DFT results

Crystal, Space group, System, Method, Remark, Result
cubic SrF2, Fm-3m, +4.5% shear strain between [001] and [110], HSE, -, calculated E_g 8.99 eV
SnV2, "I4/mmm, #139", pressurized to 6 GPa, r2SCAN+SOC, -, V/N 15.1 A^3/atom
BrCl3CsOV, "P1, #1", -, HSE, -, calculated E_g 2.32 eV
NNbTi, "P4/nmm, #129", -, AM05, -, electronic density of states near the Fermi level (within about 0.2 eV) 0.384 states/eV per atom
La2MgO2, "I4/mmm, #139", -, mBEEF, -, electronic density of states near the Fermi level (within about 0.2 eV) 0.777 states/eV per atom
CGe7, "Cm, #8", -, LDA, without LO-TO splitting, highest phonon wavenumber at q = 0 (without LO–TO splitting) 632 cm-1
At4CdZn, "P2/m, #10", -, HISS+SOC, -, calculated E_g 1.47 eV
AlNSr, "P4/nmm, #129", -, MACE-MPA-0 (machine-learned potential), -, compression modulus 62 GPa
AlGa2PSb2, "Cm, #8", -, r2SCAN-L, -, calculated E_g 0.00 eV
anti-K2NiF4-type Bi2Ca4O, -, -, GW (G₀W₀@r2SCAN), -, calculated smallest direct gap 2.363 eV
Al3AuLa, "I4mm, #107", -, GGA-PBEsol, -, ρ_0 × λ (∥ c) 22.95 10⁻¹⁶ Ω m²
GeNb4Sc4Sn3, "I4mm, #107", -, r2SCAN+rVV10, -, electronic density of states near the Fermi level (within about 0.4 eV) 0.746 states/eV per atom
ZrCuAg2, I-4m2, -, LDA, -, electronic density of states near the Fermi level (within about 0.2 eV) 0.786 states/eV per atom; average band velocity magnitude at E_F 4.008 10⁵ m/s
YSc2S3, P-3m1, -, PET-OMat-S (machine-learned potential), -, formation energy -1.91 eV atom⁻¹
Al2Ga2N3P, "P3m1, #156", "+2.4% strain along [1-100], no Poisson relaxation", MGGAC, -, calculated E_g 0.00 eV
SeTe5Zn6, "R3, #146", -, PBEsol+D3(BJ), doubtful: it includes the strain energy of another functional's geometry, formation energy -0.34 eV atom⁻¹
Ca2IrLa2Ru3Sn4, "Fmm2, #42", -, PET-MAD-S 1.6 (machine-learned potential), -, V/N 24.4 A^3/atom
Mg2PtSi2, "P4/mbm, #127", -, GGA-PBEsol, -, V/N 16.7 A^3/atom
Cd2STe, P3m1, -, r²SCAN, -, V/N 30.1 A^3/atom
AgAlSiTe4, "I-4, #82", -, GGA-PBEsol, -, "n_avg (long-wavelength limit, mean over directions) 3.277"
NbZr2, "I4/mmm, #139", -, r²SCAN, -, "electronic density of states near the Fermi level (within about 0.2 eV) 1.616 states/eV per atom; average band velocity magnitude at E_F 3.467 10⁵ m/s; intraband plasma frequency ω_p (isotropic average) 5.731 eV; intraband plasma energy for polarisation parallel to the basal plane 6.273 eV; ħω_p,c 4.455 eV; direction-averaged ρλ 6.590 10⁻¹⁶ Ω m²"
Ru3Rh2Ag, P3m1, -, r²SCAN, -, formation energy 0.16 eV atom⁻¹
Pd2CuGa, P4/mmm, -, PET-OMat-S (machine-learned potential), -, compression modulus 148 GPa
Ag2Ba2S5Sc2Se, "Cm, #8", -, r²SCAN, -, mean Sc-site bond distance (CN = 6) 2.681 Å
ZrRhPdAu, Pmmm, -, GGA-PBEsol, -, lowest Γ-point phonon frequency excluding acoustic modes (imaginary reported as negative) 121.1 cm-1
Al3GaIn2P6, "P3m1, #156", -, SOGGA, -, directionally averaged hole effective mass (harmonic mean) 0.321 m_e
AlAuZr, "F-43m, #216", -, PBEsol0, -, calculated E_g 1.48 eV
AlB2P2Sb, P3m1, -, SevenNet-l3i5 (machine-learned potential), without LO-TO splitting, highest phonon wavenumber at q = 0 (without LO–TO splitting) 653 cm-1
C4Ti3V, "Cmmm, #65", -, HSE, -, electronic density of states near the Fermi level (within about 0.2 eV) 0.213 states/eV per atom
VPdGa, P-62m, -, MACE-MPA-0 (machine-learned potential), -, V/N 14.4 A^3/atom
KLi2P, "R3m, #160", -, r²SCAN, -, electron band mass 0.27 m_e
C2GaSiTi4, "P-6m2, #187", -, PET-OMat-S (machine-learned potential), -, V/N 13.4 A^3/atom